Compound  System  Theory  Ionization potential [eV]
ordered SnSe$_{0.5}$S$_{0.5}$  two-dimensional structure  HSEsol  4.61